Computed values

At the r2SCAN+rVV10 level, ordered Mg0.2Cd0.8Te (I-4m2) shows a hydrostatic pressure coefficient of the energy gap of 80.1 meV/GPa, a calculated hydrostatic deformation potential of the gap (dE_g/dlnV) of -3.33 eV, a calculated hydrostatic deformation potential of the lowest direct gap (dE/d ln V) of -3.33 eV and a bulk modulus under hydrostatic loading of 41.6 GPa.
At the r2SCAN+U level, CrB2O4 (C2/c) shows a hydrostatic pressure coefficient of the energy gap of -13.5 meV/GPa, a calculated hydrostatic deformation potential of the gap (dE_g/dlnV) of 2.11 eV, a calculated hydrostatic deformation potential of the lowest direct gap (dE/d ln V) of 1.95 eV, a volume scaling exponent of the magnetic moment of 0.19 and a bulk modulus under hydrostatic loading of 156 GPa.
At the DFT-r2SCAN level, AlGeO3 (P-31m) shows a hydrostatic pressure coefficient of the energy gap of 85.0 meV/GPa, a calculated hydrostatic deformation potential of the gap (dE_g/dlnV) of -12.1 eV, a calculated hydrostatic deformation potential of the lowest direct gap (dE/d ln V) of -12.1 eV and a bulk modulus under hydrostatic loading of 142 GPa.
According to DFT-r2SCAN, NbO6SmSr2 (P21/c) (remark: 4f levels left out) has a hydrostatic pressure coefficient of the energy gap of 13.5 meV/GPa, a calculated hydrostatic deformation potential of the gap (dE_g/dlnV) of -1.92 eV, a calculated hydrostatic deformation potential of the lowest direct gap (dE/d ln V) of -2.74 eV and a bulk modulus under hydrostatic loading of 143 GPa.
According to r2SCAN+U+rVV10, B2F8Mn (C2/m) has a hydrostatic pressure coefficient of the energy gap of 93.3 meV/GPa, a calculated hydrostatic deformation potential of the gap (dE_g/dlnV) of -1.46 eV, a calculated hydrostatic deformation potential of the lowest direct gap (dE/d ln V) of -1.63 eV, a volume scaling exponent of the magnetic moment of 0.00 and a bulk modulus under hydrostatic loading of 15.7 GPa.
According to DFT-r2SCAN, CaNPSr2 (P4/mmm) has a hydrostatic pressure coefficient of the energy gap of -19.8 meV/GPa, a calculated hydrostatic deformation potential of the gap (dE_g/dlnV) of 1.15 eV, a calculated hydrostatic deformation potential of the lowest direct gap (dE/d ln V) of 1.15 eV and a bulk modulus under hydrostatic loading of 58.0 GPa.
According to DFT-r2SCAN, CaHo2S4 (Pnma) (remark: 4f levels left out) has a hydrostatic pressure coefficient of the energy gap of -47.7 meV/GPa, a calculated hydrostatic deformation potential of the gap (dE_g/dlnV) of 3.27 eV, a calculated hydrostatic deformation potential of the lowest direct gap (dE/d ln V) of 3.27 eV and a bulk modulus under hydrostatic loading of 68.7 GPa.
At the DFT-r2SCAN level, K2O12P4Pb (I-4) shows a hydrostatic pressure coefficient of the energy gap of 7.2 meV/GPa, a calculated hydrostatic deformation potential of the gap (dE_g/dlnV) of -0.21 eV, a calculated hydrostatic deformation potential of the lowest direct gap (dE/d ln V) of -0.86 eV and a bulk modulus under hydrostatic loading of 28.7 GPa.
According to r2SCAN+U, Al4Ca3CoO10 (Pca21) has a hydrostatic pressure coefficient of the energy gap of 18.8 meV/GPa, a calculated hydrostatic deformation potential of the gap (dE_g/dlnV) of -1.88 eV, a calculated hydrostatic deformation potential of the lowest direct gap (dE/d ln V) of -1.88 eV, a volume scaling exponent of the magnetic moment of 0.00 and a bulk modulus under hydrostatic loading of 100 GPa.
At the r2SCAN+rVV10 level, ordered W0.75Mo0.25SeS (P3m1) shows a hydrostatic pressure coefficient of the energy gap of -20.4 meV/GPa, a calculated hydrostatic deformation potential of the gap (dE_g/dlnV) of 0.82 eV, a calculated hydrostatic deformation potential of the lowest direct gap (dE/d ln V) of -1.54 eV and a bulk modulus under hydrostatic loading of 40.3 GPa.
According to r2SCAN+U, GeMnNi2O6 (R3) has a hydrostatic pressure coefficient of the energy gap of 15.7 meV/GPa, a calculated hydrostatic deformation potential of the gap (dE_g/dlnV) of -3.43 eV, a calculated hydrostatic deformation potential of the lowest direct gap (dE/d ln V) of -4.19 eV, a volume scaling exponent of the magnetic moment of 0.51 and a bulk modulus under hydrostatic loading of 218 GPa.
According to DFT-r2SCAN, AlCoCrRu (F-43m) has a hydrostatic pressure coefficient of the energy gap of 2.3 meV/GPa, a calculated hydrostatic deformation potential of the gap (dE_g/dlnV) of -0.47 eV, a calculated hydrostatic deformation potential of the lowest direct gap (dE/d ln V) of -0.47 eV, a volume scaling exponent of the magnetic moment of 1.74 and a bulk modulus under hydrostatic loading of 200 GPa.
According to DFT-r2SCAN, Mg2GaSbN4 (Pmn21) has a hydrostatic pressure coefficient of the energy gap of 36.5 meV/GPa, a calculated hydrostatic deformation potential of the gap (dE_g/dlnV) of -5.23 eV, a calculated hydrostatic deformation potential of the lowest direct gap (dE/d ln V) of -5.23 eV and a bulk modulus under hydrostatic loading of 143 GPa.
According to DFT-r2SCAN, pyrochlore Ca2Nb2O7 has a hydrostatic pressure coefficient of the energy gap of 0.5 meV/GPa, a calculated hydrostatic deformation potential of the gap (dE_g/dlnV) of -0.09 eV, a calculated hydrostatic deformation potential of the lowest direct gap (dE/d ln V) of -0.09 eV and a bulk modulus under hydrostatic loading of 155 GPa.
According to DFT-r2SCAN, CoK3O2 (Pnma) has a hydrostatic pressure coefficient of the energy gap of 71.7 meV/GPa, a calculated hydrostatic deformation potential of the gap (dE_g/dlnV) of -2.10 eV, a calculated hydrostatic deformation potential of the lowest direct gap (dE/d ln V) of -2.11 eV, a volume scaling exponent of the magnetic moment of 0.06 and a bulk modulus under hydrostatic loading of 29.2 GPa.
According to r2SCAN+rVV10, C4H6S4 (P21/c) has a hydrostatic pressure coefficient of the energy gap of -112 meV/GPa, a calculated hydrostatic deformation potential of the gap (dE_g/dlnV) of 1.41 eV, a calculated hydrostatic deformation potential of the lowest direct gap (dE/d ln V) of 0.97 eV and a bulk modulus under hydrostatic loading of 12.6 GPa.
According to r2SCAN+rVV10, O3S (P21/c) has a hydrostatic pressure coefficient of the energy gap of -11.2 meV/GPa, a calculated hydrostatic deformation potential of the gap (dE_g/dlnV) of 0.17 eV, a calculated hydrostatic deformation potential of the lowest direct gap (dE/d ln V) of -0.24 eV and a bulk modulus under hydrostatic loading of 15.6 GPa.
At the DFT-r2SCAN level, Cu2WO4 (P-1) shows a hydrostatic pressure coefficient of the energy gap of -19.6 meV/GPa, a calculated hydrostatic deformation potential of the gap (dE_g/dlnV) of 0.88 eV, a calculated hydrostatic deformation potential of the lowest direct gap (dE/d ln V) of 0.80 eV and a bulk modulus under hydrostatic loading of 45.0 GPa.
At the DFT-r2SCAN level, Sr2Pb2EuCu3O8 (P4/mmm) shows a hydrostatic pressure coefficient of the energy gap of -3.9 meV/GPa, a calculated hydrostatic deformation potential of the gap (dE_g/dlnV) of 0.43 eV, a volume scaling exponent of the magnetic moment of 0.12 and a bulk modulus under hydrostatic loading of 111 GPa.
According to r2SCAN+U, TbFe3(BO3)4 (R32) (remark: 4f levels left out; 4f moments left out) has a hydrostatic pressure coefficient of the energy gap of 15.3 meV/GPa, a calculated hydrostatic deformation potential of the gap (dE_g/dlnV) of -2.67 eV, a calculated hydrostatic deformation potential of the lowest direct gap (dE/d ln V) of -2.71 eV, a volume scaling exponent of the magnetic moment of 0.04 and a bulk modulus under hydrostatic loading of 175 GPa.
According to DFT-r2SCAN, BrLa2S5Sb (Pnma) has a hydrostatic pressure coefficient of the energy gap of 29.5 meV/GPa, a calculated hydrostatic deformation potential of the gap (dE_g/dlnV) of -1.52 eV, a calculated hydrostatic deformation potential of the lowest direct gap (dE/d ln V) of -1.51 eV and a bulk modulus under hydrostatic loading of 51.5 GPa.
According to DFT-r2SCAN, O6RuSbSc (P42nm) has a hydrostatic pressure coefficient of the energy gap of 0.1 meV/GPa, a calculated hydrostatic deformation potential of the gap (dE_g/dlnV) of -0.01 eV, a calculated hydrostatic deformation potential of the lowest direct gap (dE/d ln V) of -0.02 eV, a volume scaling exponent of the magnetic moment of 0.18 and a bulk modulus under hydrostatic loading of 215 GPa.
At the DFT-r2SCAN level, BaO8P2Ti (P-3m1) shows a hydrostatic pressure coefficient of the energy gap of 13.9 meV/GPa, a calculated hydrostatic deformation potential of the gap (dE_g/dlnV) of -0.97 eV, a calculated hydrostatic deformation potential of the lowest direct gap (dE/d ln V) of -1.46 eV and a bulk modulus under hydrostatic loading of 69.7 GPa.
According to r2SCAN+U, Ca2O6VZr (P21/c) has a hydrostatic pressure coefficient of the energy gap of -9.3 meV/GPa, a calculated hydrostatic deformation potential of the gap (dE_g/dlnV) of 1.64 eV, a calculated hydrostatic deformation potential of the lowest direct gap (dE/d ln V) of 0.61 eV, a volume scaling exponent of the magnetic moment of 0.37 and a bulk modulus under hydrostatic loading of 177 GPa.
At the DFT-r2SCAN level, BaO4Te (P21/c) shows a hydrostatic pressure coefficient of the energy gap of 46.0 meV/GPa, a calculated hydrostatic deformation potential of the gap (dE_g/dlnV) of -2.23 eV, a calculated hydrostatic deformation potential of the lowest direct gap (dE/d ln V) of -2.23 eV and a bulk modulus under hydrostatic loading of 48.4 GPa.
According to DFT-r2SCAN, MgMo3S4 (P-1) has a hydrostatic pressure coefficient of the energy gap of -11.6 meV/GPa, a calculated hydrostatic deformation potential of the gap (dE_g/dlnV) of 1.06 eV, a calculated hydrostatic deformation potential of the lowest direct gap (dE/d ln V) of 0.26 eV and a bulk modulus under hydrostatic loading of 91.5 GPa.
According to r2SCAN+U, K2CoV2O7 (P-421m) has a hydrostatic pressure coefficient of the energy gap of -27.0 meV/GPa, a calculated hydrostatic deformation potential of the gap (dE_g/dlnV) of 1.07 eV, a calculated hydrostatic deformation potential of the lowest direct gap (dE/d ln V) of 1.00 eV, a volume scaling exponent of the magnetic moment of 0.00 and a bulk modulus under hydrostatic loading of 39.6 GPa.
According to DFT-r2SCAN, Na8CeSi6O18 (R-3m) has a hydrostatic pressure coefficient of the energy gap of 67.3 meV/GPa, a calculated hydrostatic deformation potential of the gap (dE_g/dlnV) of -6.29 eV, a calculated hydrostatic deformation potential of the lowest direct gap (dE/d ln V) of -6.29 eV and a bulk modulus under hydrostatic loading of 93.4 GPa.
At the r2SCAN+U+rVV10 level, I4MnNi (R-3m) shows a hydrostatic pressure coefficient of the energy gap of -11.9 meV/GPa, a calculated hydrostatic deformation potential of the gap (dE_g/dlnV) of 0.23 eV, a calculated hydrostatic deformation potential of the lowest direct gap (dE/d ln V) of -0.21 eV, a volume scaling exponent of the magnetic moment of 0.04 and a bulk modulus under hydrostatic loading of 18.9 GPa.
At the r2SCAN+U level, F6FeGa (R-3) shows a hydrostatic pressure coefficient of the energy gap of 6.5 meV/GPa, a calculated hydrostatic deformation potential of the gap (dE_g/dlnV) of -0.19 eV, a calculated hydrostatic deformation potential of the lowest direct gap (dE/d ln V) of -0.43 eV, a volume scaling exponent of the magnetic moment of -0.01 and a bulk modulus under hydrostatic loading of 28.6 GPa.
According to DFT-r2SCAN, TlSb4F13 (I-4) has a hydrostatic pressure coefficient of the energy gap of -47.2 meV/GPa, a calculated hydrostatic deformation potential of the gap (dE_g/dlnV) of 1.02 eV, a calculated hydrostatic deformation potential of the lowest direct gap (dE/d ln V) of 0.88 eV and a bulk modulus under hydrostatic loading of 21.5 GPa.
At the r2SCAN+U level, LiMoO2 (R-3m) shows a hydrostatic pressure coefficient of the energy gap of -30.3 meV/GPa, a calculated hydrostatic deformation potential of the gap (dE_g/dlnV) of 3.04 eV, a calculated hydrostatic deformation potential of the lowest direct gap (dE/d ln V) of 2.70 eV, a volume scaling exponent of the magnetic moment of 0.47 and a bulk modulus under hydrostatic loading of 100 GPa.